Simulation summary

At the GGA-PBEsol level, CuZn2O3 in C2 shows a calculated density of 5.763 g/cc, an avg. NN distance rNN of 1.955 Å, an a-axis lattice constant of 10.16 Å, a lattice constant b of 4.441 Å, a unit cell dimension c of 6.471 Å and an interaxial angle β in the conventional cell of 107.0 °.
According to GGA-PBEsol, Zn₂HfGeO₆ in R3, no. 146 has a calculated density of 7.572 g/cc, an avg. NN distance rNN of 1.936 Å and an a-axis lattice constant of 5.138 Å.